Calculated properties

crystal	space group	system	method	strain energy [meV/atom]	average in-plane stress (tensile positive) [GPa]
NaSbV4O12	P-1	+1% biaxial strain in the (001) plane	DFT (PBEsol)	0.333	0.536